Simulation summary

Q: What does HSE06 give for the AuNaS₄O₁₄(101̄) surface (P2₁/c, No. 14) (terminated by half a layer of O over O, S, 2 O, half a layer of O, S, half a layer of O, O, O, NaAu, O, S, O, O, 2 O, half a layer of O and S, from the bulk band edges)?
A: The ionization potential is 10.3 eV.

Task: estimate the r²SCAN+rVV10 result for the Bi-II(001) surface (terminated by Bi over Bi).
Answer: tensile surface stress averaged over directions 0.1 N/m